AM05 run on Au3Zr (Pmmn) (remark: doubtful: it includes the strain energy of another functional's geometry) finished: energy of formation = -0.54 eV/atom
DFT (PBEsol) run on AlFeCu2O4 (P-3m1) finished: energy of formation = -1.58 eV/atom
SevenNet-0 (machine-learned potential) run on K2LuLaF8 (P4/mmm) finished: energy of formation = -3.68 eV/atom
MACE-MPA-0 (machine-learned potential) run on Sn3Ge12Pb (P3m1) finished: energy of formation = 0.08 eV/atom
DFT (PBEsol) run on BiCo3 (I4/mmm) finished: energy of formation = 0.41 eV/atom
DFT (PBEsol) run on Cd2MgS2Se (I4mm) finished: energy of formation = -0.79 eV/atom
LAK run on NiBaC2O6 (R-3m) (remark: not the ground state; doubtful: it includes the strain energy of another functional's geometry) finished: energy of formation = -2.02 eV/atom
rev-vdW-DF2 run on Si2C3 (Imm2) finished: energy of formation = 0.46 eV/atom